compound, symmetry, case, theory, remark, energy of formation [eV]
PdAl₆Ge₂, "P31m, no. 157", "neutral V_Ge, 27-atom cell, from the pure elements", r2SCAN meta-GGA, -, 0.37
Ta₂MoN₃, "Pmc2₁, no. 26", "neutral V_N (next to 4 Mo and 1 Ta), 24-atom cell, from the pure elements", r²SCAN+SOC, doubtful: it includes the strain energy of another functional's geometry, 0.65
BaLa₂O₄, "Cmcm, no. 63", "neutral La_Ba, 28-atom cell, from the pure elements", PET-OMat-S (machine-learned potential), -, -0.38
Sc₃Pd₁₂Sb, "P4/mmm, no. 123", "neutral V_Sc (site 2 of 2), 32-atom cell, from the pure elements", vdW-DF3-opt2, doubtful: it includes the strain energy of another functional's geometry, 5.24
AuAlS2, P42/m, "neutral Al vacancy, 32-atom cell, from the pure elements", r²SCAN+D3(BJ)-ATM, -, 5.76
Zn₇S₄Se₃, "Cm, no. 8", "neutral V_S (site 4 of 4), 28-atom cell, from the pure elements", PET-OMat-S (machine-learned potential), -, 3.52
TiSnS₄, "P222₁, no. 17", "neutral S_Sn, 24-atom cell, from the pure elements", r2SCAN meta-GGA, -, 2.23
ordered Mg₀.₈₇₅Zn₀.₁₂₅O, "Cm, no. 8", "neutral Oᵢ, 32-atom cell, from the pure elements", SevenNet-l3i5 (machine-learned potential), -, 1.77
ZrPdSi, Pnma, "neutral Si vacancy, 24-atom cell, from the pure elements", BEEF-vdW, -, 3.25
rocksalt YP, -, "neutral Yᵢ, 32-atom cell, Y-rich", r2SCAN meta-GGA, -, 4.09
BaCu₂Sb₂Se₆, "P-1, no. 2", "neutral V_Cu, 33-atom cell, from the pure elements", HSE06 hybrid DFT, doubtful: it includes the strain energy of another functional's geometry, 1.11
ZrTi₂N₃, "P-3m1, no. 164", "neutral V_Ti (site 3 of 3), 48-atom cell, from the pure elements", PET-OMAD-S (machine-learned potential), -, 4.17
Cd₂Hg₃ZnS₆, "P3m1, no. 156", "neutral V_S (site 5 of 6), 48-atom cell, from the pure elements", r2SCAN meta-GGA, -, 2.09
Na2SO3, P-3, "neutral O vacancy, 36-atom cell, from the pure elements", optB86b-vdW, doubtful: it includes the strain energy of another functional's geometry, 4.05
Mg₄SnSiO₈, "C2/m, no. 12", "neutral V_O (next to 3 Mg and 1 Sn), 28-atom cell, from the pure elements", DFT (PBEsol), -, 4.39
CdZn₅S₃Se₃, "Cm, no. 8", "neutral V_Se (site 2 of 3), 36-atom cell, from the pure elements", r²SCAN+D4, -, 4.11
Sr₂Ag₂PBi, "P3m1, no. 156", "neutral V_Sr (site 2 of 2), 24-atom cell, from the pure elements", DFT (PBEsol), -, 2.58
Zn8S3Te5, Pm, "neutral Zn vacancy (site 8 of 8), 32-atom cell, from the pure elements", MACE-MPA-0+D3(BJ) (machine-learned potential), -, 1.80
ScVP2O8, C2/m, "neutral O vacancy (site 2 of 3), 36-atom cell, from the pure elements", DFT (PBEsol), -, 4.35
TaNb₂Si₂, "P4/mbm, no. 127", "neutral V_Si, 30-atom cell, from the pure elements", r2SCAN meta-GGA, -, 2.06
Mg₂Hf₂Zr, "I4/mmm, no. 139", "neutral V_Zr, 25-atom cell, from the pure elements", DFT (PBEsol), -, 2.75
AlH₃, "Cmcm, no. 63", "neutral V_H (site 2 of 4), 72-atom cell, Al-rich", vdW-DF, doubtful: it includes the strain energy of another functional's geometry, 1.20
PbCd₃SSe₃, "Pmm2, no. 25", "neutral Pb_S, 32-atom cell, from the pure elements", r²SCAN+rVV10, doubtful: it includes the strain energy of another functional's geometry, 2.69
Sc₄SiTe₃, "P2/c, no. 13", "neutral Sc_Te (site 2 of 3), 32-atom cell, from the pure elements", MS-B86bl, doubtful: it includes the strain energy of another functional's geometry, 4.54